Ti2PtRe in P4/mmm
functional: LDA (VWN)
density of states N(E) averaged over approximately EF ± 0.2 eV: 0.645 states/eV per atom
⟨vF⟩: 4.062 10⁵ m/s

BaSr2S3 in Immm
functional: DFT (r2SCAN)
average volume per atom: 31 Å³ per atom

γ-Ge3N4, -2% uniaxial strain along [001]
functional: DFT-PBEsol
E_strain: 3.557 meV per atom
σ (uniaxial, tension positive): -5.678 GPa

CaLaAuCu in P3m1
functional: PET-OMat-S (machine-learned potential)
c44: 16.79 GPa
ν_VRH: 0.348
aggregate compressional wave velocity VP: 3.303 km s⁻¹
transverse wave speed cT in a polycrystalline solid: 1.595 km s⁻¹
θD from elastic constants: 177.9 K

Fr2TlGaCl6 in Fm-3m
functional: hybrid DFT (HSE06)
electron effective mass: 0.40 mₑ

Ti4GeC2P in P-6m2
functional: DFT-PBEsol
Hill shear modulus: 125.5 GPa
polycrystalline Young's modulus (Hill): 305.5 GPa
c11: 318.4 GPa
c12: 92.86 GPa
c13: 115.8 GPa
c33: 338.9 GPa

BaAuCdGe2 in I-4m2
functional: DFT (r2SCAN)
average volume per atom: 24 Å³ per atom

Ti4N in Pm-3m, on the lattice of Zr4N
functional: PBEsol+DMFT
largest long-lived d-shell local moment in the paramagnetic state: 0.708 μ_B
max. instantaneous d moment: 1.815 μ_B
quasiparticle mass renormalisation: 1.497

TeAsI in P3m1
functional: r2SCAN+D3(BJ)
hole effective mass (harmonic mean over directions): 0.507 mₑ

ordered Al0.5Ga0.5SbO4 in P2, +1% biaxial strain in the (001) plane
functional: r2SCAN+rVV10
E_strain: 2.502 meV per atom
avg. in-plane stress (+ = tension): 3.858 GPa

Ag3PO4 in I-42m
functional: hybrid DFT (HSE06)
calculated smallest direct gap: 2.361 eV

ordered BaTe0.25Se0.75 in R-3m
functional: DFT (r2SCAN)
low-frequency dielectric constant: 12

LaGe in Pnma, on the lattice of ZrGe
functional: hybrid DFT (HSE06)
calculated energy gap: 0.0 eV

Li6AsP in P-6m2
functional: DFT-PBEsol
average volume per atom: 15 Å³ per atom

Mg2InN in R-3m
functional: SevenNet-l3i5 (machine-learned potential)
c44: 9.88 GPa
ν_VRH: 0.313

ordered In0.5Al0.5BP2 in Pmm2, at 5 GPa
functional: DFT (LDA)
average volume per atom: 16 Å³ per atom

IrCo in Fddd
functional: mBEEF
net magnetization: 0.9 μB per atom

ordered In0.75Al0.25Sb0.5As0.5 in R3m, +2.4% biaxial strain in the (0001) plane
functional: DFT (r2SCAN)
length of lattice vector a: 4.507 Å
unit-cell parameter c: 42.73 Å
D_calc: 5.070 g/cc
mean nearest-neighbor separation: 2.666 Å
shortest Sb nearest-neighbour distance: 2.795 Å
longest Sb bond length in the first coordination shell: 2.833 Å

LaTiAs2 in R-3m
functional: optB88-vdW
formation energy: -1.2 eV/atom

ReMo3Se8 in P-6m2
functional: r2SCAN+D3(BJ)
average volume per atom: 20 Å³ per atom

CaAl3Au4 in P4/mmm, on the lattice of CaMg3Au4
functional: r2SCAN+D3(BJ)+SOC
density of states N(E) averaged over approximately EF ± 0.2 eV: 0.327 states/eV per atom

In4Se3S in Pm
functional: vdW-DF-C09
excess enthalpy over a mechanical mixture of R-3m InS and R-3m InSe: 3.612 meV per atom

HfSnGe2O8 in Cmm2
functional: PET-MAD-S 1.6 (machine-learned potential)
Hill shear modulus: 119.3 GPa
polycrystalline Young's modulus (Hill): 303.9 GPa
ν_VRH: 0.273
aggregate compressional wave velocity VP: 7.228 km s⁻¹
transverse wave speed cT in a polycrystalline solid: 4.037 km s⁻¹
θD from elastic constants: 605.7 K

La6Sc2SO in Fm-3m
functional: HLE17
density of states N(E) averaged over approximately EF ± 0.4 eV: 2.524 states/eV per atom